First-principles data

formula; space group; system; method; remark; substitution energy E_sub [eV]
Ca3Al3Si2NbO14; P321; Hg substituting for Al, 1 in 6; HSE06; -; 9.78
AgZrHf; P4/nmm, No. 129; Au at the Ag position (AuAg), 1/8 substitution; BEEF-vdW; doubtful: it includes the strain energy of another functional's geometry; -0.64
Mg9LaY2; R-3m; K substituting for La, 1 in 4; AM05; doubtful: it includes the strain energy of another functional's geometry; 1.15
NbAg3S4; P-43m, No. 215; Zn at the Ag position (ZnAg), 1/12 substitution; r2SCAN; -; -0.05